Simulation summary

Within r2SCAN+rVV10, a random mixed crystal of AgAlTeS (I-42d) is found to have a ΔHf of -0.61 eV per atom.
a (100)-oriented EuCu2Sn2 surface (C2/m) (terminated by a half layer of Eu, with Sn beneath) was studied in r2SCAN, where its work function Φ equals 2.79 eV.
Within r2SCAN+rVV10, MgCd3Te4 (I-42m) is found to have a mean atomic volume of 34.3 Å3/atom.
Antisite Te on the Zn sublattice (Te_{Zn}) in ordered ZnTe0.8S0.2 (Imm2) (site 2a at 0 0 0, in the growth that favours it most) was studied in r2SCAN+rVV10 with HSE06 band edges, where its formation energy ΔEf with the Fermi level at the center of the bandgap equals 1.40 eV.